Computed values

Formula	Space group	Method	Remark	Result
NbTiC2	Pmmn, #59	HSE	-	bulk modulus 306 GPa
BaSrSnTe3	C2/m, #12	GGA-PBEsol	-	electron effective mass 0.24 m_e
KLu2FeSe6	R-3	GGA-PBEsol	-	lowest optical phonon at the zone centre (negative if imaginary) 14.69 cm⁻¹
GaAl2N2P	I-4m2, #119	PET-OMat-S (machine-learned potential)	-	shear modulus (Hill average) 67.22 GPa; Young's modulus (Hill average) 172.3 GPa; elastic constant C11 229.0 GPa; elastic constant C12 56.85 GPa; elastic constant C13 105.7 GPa; elastic constant C33 189.4 GPa
TiAgB	Cmcm, #63	AM05	-	density of states within about 0.2 eV of the Fermi level 0.419 states/eV per atom
ZnSc2SnN4	I-4, #82	GGA-PBEsol	without LO-TO splitting	highest zone-center phonon 625 cm-1
NbRh2	Fd-3m, #227	r²SCAN	-	formation energy -0.20 eV/atom
Hf4Al2CF	P-3m1	r²SCAN	-	formation energy -0.83 eV/atom